Calculated properties

According to HSE06 hybrid DFT, a Si dangling bond (backed by one Ge, one O and one Si) near the interface of SiO2 on Si0.5Ge0.5(001) strained to Si (0.7 Å into the Si0.5Ge0.5 from interface 2) (remark: one site in one model; shallow levels aren't counted) has a stable charge with the Fermi level at the VBM of Si0.5Ge0.5 of 1 e and a stable charge with the Fermi level at the CBM of Si0.5Ge0.5 of 0.00 e.

At the HSE06 hybrid DFT level, a Si dangling bond (backed by two Si and one Ge) near the interface of HfO2/SiO2 on Si0.5Ge0.5(001) strained to Si (0.6 Å into the Si0.5Ge0.5 from interface 4, the lower (001) face of Si0.5Ge0.5 against SiO2) (remark: one site in one model; shallow levels aren't counted) shows a stable charge with the Fermi level at the VBM of Si0.5Ge0.5 of 0.00 e and a stable charge with the Fermi level at the CBM of Si0.5Ge0.5 of -1 e.

According to r2SCAN meta-GGA, a Si vacancy near the pseudomorphic Si0.5Ge0.5/Si(001) interface (4.9 Å into the Si0.5Ge0.5 from interface 1, at a site bonded to 2 Ge + 2 Si) (remark: one site in one model; shallow levels aren't counted) has a stable charge with the Fermi level at the VBM of Si0.5Ge0.5 of 0.00 e and a stable charge with the Fermi level at the CBM of Si0.5Ge0.5 of -2 e.